Relaxed structures from a DFT study of the reaction MoO2Cl2* → MoO2Cl* + Cl* on Si-terminated Mo3Si(110) precovered with 11.8 O per nm²

They can include metastable forms and reference structures, such as a clean host or a free molecule. Learned potentials proposed many of the starting structures, and made any amorphous part.

A slab (Mo48O16Si24), relaxed in rev-vdW-DF2 with the first 32 atoms held:
88
Lattice="11.9807 0 0 -3.9936 11.2955 0 0 0 22.5" pbc="T T F"
Si 5.99 0 6
Si 9.984 1.412 6
Si 1.997 2.824 6
Si 5.99 4.236 6
Si -1.997 5.648 6
Si 1.997 7.06 6
Si 5.99 8.472 6
Si -1.997 9.884 6
Mo 0.499 0.706 6.865
Mo 3.494 0.706 6.865
Mo -0.499 3.53 6.865
Mo 8.486 3.53 6.865
Mo 4.493 6.354 6.865
Mo 7.488 6.354 6.865
Mo 0.499 9.178 6.865
Mo 3.494 9.178 6.865
Mo 7.987 0.706 7.729
Mo 5.99 2.118 7.729
Mo 3.994 3.53 7.729
Mo 1.997 4.942 7.729
Mo 0 6.354 7.729
Mo -1.997 7.766 7.729
Mo 7.987 9.178 7.729
Mo 5.99 10.589 7.729
Mo 1.498 2.118 8.594
Mo 10.483 2.118 8.594
Mo 6.489 4.942 8.594
Mo 9.485 4.942 8.594
Mo 2.496 7.766 8.594
Mo 5.491 7.766 8.594
Mo -1.498 10.589 8.594
Mo 1.498 10.589 8.594
Si 7.934 2.817 9.446
Si 0.061 4.226 9.431
Si 3.971 5.651 9.446
Si 8.009 7.068 9.426
Si 0 0.043 9.488
Si 3.951 1.462 9.497
Si 0.017 8.416 9.501
Si 3.991 9.876 9.48
Mo 9.419 0.636 10.347
Mo 6.471 0.771 10.328
Mo 5.43 3.497 10.313
Mo -1.473 6.371 10.349
Mo 6.535 9.248 10.307
Mo 2.489 3.567 10.432
Mo 1.496 6.334 10.42
Mo -2.518 9.117 10.352
Mo 9.969 3.449 10.961
Mo 0.005 10.577 11.004
Mo 6.088 6.392 11.083
Mo 1.979 0.639 11.196
Mo 8.064 4.959 11.168
Mo 4.057 7.767 11.162
Mo 2.055 9.229 11.174
Mo -0.051 2.066 11.357
Mo 0.167 4.861 12.007
Mo 3.839 5.093 12.049
Mo 7.338 2.024 12.143
Mo 8.619 7.739 12.094
Mo 4.488 10.526 12.138
Mo 7.497 10.626 12.135
Mo 4.486 2.184 12.231
Mo -0.536 7.646 12.225
Si 6.245 4.301 12.702
Si 6.22 8.4 12.73
Si 2.086 3.332 12.985
Si 1.994 6.685 12.997
O 11.152 1.099 13.13
O 0.457 3.124 13.146
Si 9.721 4.744 13.148
O 3.63 6.986 13.128
O 2.59 9.964 13.113
O -2.566 11.119 13.107
Si 9.791 2.043 13.183
Si -1.276 10.079 13.23
Si 1.243 10.95 13.234
O 8.543 0.99 13.511
O 5.813 1.195 13.53
O -1.001 5.777 13.508
O 4.877 4.119 13.611
O 2.084 5.006 13.567
O -1.93 8.571 13.558
O 5.914 9.822 13.566
O 3.011 2.215 13.678
O 0.92 7.611 13.737
O 9.733 3.392 14.178
O -0.017 10.514 14.255
